DFT results

ThGe3 [Pm-3m, No. 221] | DFT (r2SCAN) | ΔH_f -0.40 eV/atom
CuAu7 [Fm-3m, No. 225] | DFT (r2SCAN) | ΔH_f 0.01 eV/atom